Calculated properties

| formula | case | method | remark | mean S-Zr ICOHP (added S bonded to 3 Zr) [eV] | mean S-Zr bond order ICOBI (added S bonded to 3 Zr) |
|---|---|---|---|---|---|
| rearranged form of bare monoclinic ZrO2(001), after replacing 0.9 O per nm² by S | simulation cell with a 1.07 nm² cross-section parallel to the surface | r2SCAN+rVV10 | from a provisional projection | -3.14 | 0.60 |